DFT results

At the PBEsol level, the band of the symmetric Ru-C stretch of C bonded to O and Ru (one mode per cell) at the reacting site after the step O-H* + RuCpEt(CO)2 → O-Ru(C5H5)(CO)2* + C2H6 on α-cristobalite SiO2(101) with a single-silanol density of 4.9 nm⁻² (slab model with a cell area of 1.6 nm²) (remark: the product may have lower forms) shows an avg. bond length (stretching bonds) of 1.861 angstrom.